{"formula": "Bi5SbS2Te7", "sg": "Cm, monoclinic", "xc": "MACE-MPA-0+D3(BJ) (machine-learned potential)", "heat of formation [eV atom⁻¹]": -0.3}
{"formula": "HfIrCuAl (110)", "sg": "F-43m, cubic", "case": "t_film = 6.6 Å", "xc": "r²SCAN", "remark": "doubtful", "average DOS within approximately ±0.2 eV of the Fermi level [states/eV per atom]": 0.521}